BPO₃F₂ [Cc, No. 9], gap: G0W0 by the Bethe-Salpeter equation (on r2SCAN's bands, from G0W0's gap) => calculated E_opt (lowest bright exciton, QP gap from G0W0) 10.25 eV
AlN [P63/mmc], gap: G0W0 by the Bethe-Salpeter equation (on r2SCAN's bands, from G0W0's gap) => calculated E_opt (lowest bright exciton, QP gap from G0W0) 7.43 eV
Li₂(BF₄)(BH₄) [P-4, No. 81], gap: G0W0 by the Bethe-Salpeter equation (on r2SCAN's bands, from G0W0's gap) => calculated E_opt (lowest bright exciton, QP gap from G0W0) 9.33 eV
Li₃NbO₄ [P-1, No. 2], gap: G0W0 by the Bethe-Salpeter equation (on r2SCAN's bands, from G0W0's gap) => calculated E_opt (lowest bright exciton, QP gap from G0W0) 5.57 eV
Cs₂GeV₂O₈ [P-3, No. 147], gap: G0W0 by the Bethe-Salpeter equation (on r2SCAN's bands, from G0W0's gap) => calculated E_opt (lowest bright exciton, QP gap from G0W0) 3.78 eV
Cs2S2O8 [C2/m], gap: G0W0 by the Bethe-Salpeter equation (on r2SCAN's bands, from G0W0's gap) => calculated E_opt (lowest bright exciton, QP gap from G0W0) 6.69 eV
Zn₂(Se₂O₄)(SeO₃) [P1, No. 1], gap: G0W0 by the Bethe-Salpeter equation (on r2SCAN's bands, from G0W0's gap) => calculated E_opt (lowest bright exciton, QP gap from G0W0) 3.72 eV
KP2N3F2 [P31m], gap: G0W0 by the Bethe-Salpeter equation (on r2SCAN's bands, from G0W0's gap) => calculated E_opt (lowest bright exciton, QP gap from G0W0) 7.35 eV
Rb₂HfSe₃ [R-3, No. 148], gap: G0W0 by the Bethe-Salpeter equation (on r2SCAN's bands, from G0W0's gap) => calculated E_opt (lowest bright exciton, QP gap from G0W0) 2.96 eV
NaCa₂ScO₄ [Cm, No. 8], gap: G0W0 by the Bethe-Salpeter equation (on r2SCAN's bands, from G0W0's gap) => calculated E_opt (lowest bright exciton, QP gap from G0W0) 6.06 eV
K2HfSe3 [P-31m], gap: G0W0 by the Bethe-Salpeter equation (on r2SCAN's bands, from G0W0's gap) => calculated E_opt (lowest bright exciton, QP gap from G0W0) 2.96 eV
K₂ZrS₃ [Cmc2₁, No. 36], gap: G0W0 by the Bethe-Salpeter equation (on r2SCAN's bands, from G0W0's gap) => calculated E_opt (lowest bright exciton, QP gap from G0W0) 2.81 eV